rhombohedral Hf5C4O (#166), ε_[11-20] = -3%, uniaxial by DFT (r2SCAN) -> calculated bandgap 0.0 eV
tetragonal BaCu3Si (#129) by DFT (LDA) -> calculated bandgap 0.0 eV
tetragonal LuPO4 (lutetium phosphate) (#141), keeping the LuSbO4 lattice by DD-PBE0 -> calculated bandgap 7.1 eV
TaNbPdS6 (Cm) by hybrid DFT (HSE06) (remark: doubtful) -> calculated bandgap 0.3 eV
MgIn2S3 (P-3m1), on the lattice of MgY2S3 by DFT (r2SCAN) -> calculated bandgap 0.0 eV
trigonal Ba3TaTi2O9 (#164) by hybrid DFT (HSE06) -> calculated bandgap 0.0 eV
monoclinic Zr5TaRu8Ga2 (#10), +0.8% isotropic strain within the (100) plane by hybrid DFT (HSE06) -> calculated bandgap 0.0 eV
C4H10N4Se2 (P21/c) by r2SCAN+D3(BJ)-ATM -> calculated bandgap 2.8 eV